First-principles data

gaseous Rh(Me-amd), name: (N,N'-dimethylacetamidinato)rhodium by G0W0@ωB97X-D3(BJ)//ωB97X-D3(BJ) (remark: not checked against measurements; a ground state's spin is unsure) => binding energy of occupied level 19, counted from the highest, with levels of like energy grouped 22.8 eV, binding energy of occupied level 20, counted from the highest, with levels of like energy grouped 23.6 eV, binding energy of occupied level 21, counted from the highest, with levels of like energy grouped 26.3 eV, binding energy of occupied level 22, counted from the highest, with levels of like energy grouped 28.8 eV
gaseous WO(NMe2), name: (dimethylamido)oxotungsten by G0W0@ωB97X-D3(BJ)//ωB97X-D3(BJ) (remark: not checked against measurements) => binding energy of occupied level 19, counted from the highest, with levels of like energy grouped 27.2 eV, binding energy of occupied level 20, counted from the highest, with levels of like energy grouped 28.2 eV
gaseous CoCp(PMe3), name: (cyclopentadienyl)(trimethylphosphine)cobalt by G0W0@ωB97X-D3(BJ)//ωB97X-D3(BJ) (remark: not checked against measurements) => binding energy of occupied level 19, counted from the highest, with levels of like energy grouped 14.0 eV, binding energy of occupied level 20, counted from the highest, with levels of like energy grouped 14.4 eV, binding energy of occupied level 21, counted from the highest, with levels of like energy grouped 15.1 eV, binding energy of occupied level 22, counted from the highest, with levels of like energy grouped 15.5 eV, binding energy of occupied level 23, counted from the highest, with levels of like energy grouped 16.7 eV, binding energy of occupied level 24, counted from the highest, with levels of like energy grouped 17.2 eV
gaseous Ga(MeCp)Me, name: methyl(methylcyclopentadienyl)gallium by G0W0@ωB97X-D3(BJ)//ωB97X-D3(BJ) (remark: not checked against measurements) => binding energy of occupied level 19, counted from the highest, with levels of like energy grouped 22.1 eV, binding energy of occupied level 20, counted from the highest, with levels of like energy grouped 23.8 eV, binding energy of occupied level 21, counted from the highest, with levels of like energy grouped 25.3 eV, binding energy of occupied level 22, counted from the highest, with levels of like energy grouped 26.9 eV
gaseous IrCp(C2Me2), name: (2-butyne)(cyclopentadienyl)iridium by G0W0@ωB97X-D3(BJ)//ωB97X-D3(BJ) (remark: not checked against measurements) => binding energy of occupied level 19, counted from the highest, with levels of like energy grouped 24.6 eV, binding energy of occupied level 20, counted from the highest, with levels of like energy grouped 27.3 eV
gaseous RuCp(SiH3)(CO), name: carbonyl(cyclopentadienyl)(silyl)ruthenium by G0W0@ωB97X-D3(BJ)//ωB97X-D3(BJ) (remark: not checked against measurements) => binding energy of occupied level 19, counted from the highest, with levels of like energy grouped 27.3 eV, binding energy of occupied level 20, counted from the highest, with levels of like energy grouped 33.6 eV
gaseous MnCp(CO)(PF3), name: carbonyl(cyclopentadienyl)(trifluorophosphine)manganese by G0W0@ωB97X-D3(BJ)//ωB97X-D3(BJ) (remark: not checked against measurements; a ground state's spin is unsure) => binding energy of occupied level 19, counted from the highest, with levels of like energy grouped 18.0 eV, binding energy of occupied level 20, counted from the highest, with levels of like energy grouped 18.1 eV, binding energy of occupied level 21, counted from the highest, with levels of like energy grouped 18.5 eV, binding energy of occupied level 22, counted from the highest, with levels of like energy grouped 18.7 eV, binding energy of occupied level 23, counted from the highest, with levels of like energy grouped 18.8 eV, binding energy of occupied level 24, counted from the highest, with levels of like energy grouped 18.9 eV
gaseous IrCp(vtms), name: (cyclopentadienyl)(vinyltrimethylsilane)iridium by G0W0@ωB97X-D3(BJ)//ωB97X-D3(BJ) (remark: not checked against measurements) => binding energy of occupied level 19, counted from the highest, with levels of like energy grouped 15.8 eV, binding energy of occupied level 20, counted from the highest, with levels of like energy grouped 17.8 eV, binding energy of occupied level 21, counted from the highest, with levels of like energy grouped 18.2 eV, binding energy of occupied level 22, counted from the highest, with levels of like energy grouped 18.4 eV, binding energy of occupied level 23, counted from the highest, with levels of like energy grouped 21.8 eV, binding energy of occupied level 24, counted from the highest, with levels of like energy grouped 22.4 eV